A (100)-oriented surface of MgHg2Se3 in Imm2, no. 44 (thickness t = 8.6 Å) was studied in EV93, where its conduction band minimum below the vacuum level equals 3.92 eV.